Compound  Space group  Functional  Voigt–Reuss–Hill shear modulus [GPa]  Isotropic Young's modulus in the Voigt–Reuss–Hill (VRH) scheme [GPa]  Elastic stiffness constant C11 [GPa]  Elastic stiffness constant C12 [GPa]  Elastic stiffness constant C44 [GPa]  Hill-averaged Poisson ratio
CsYbBr3  Pm-3m  MACE-MPA-0 (machine-learned potential)  13.28  33.46  44.44  12.57  11.76  0.260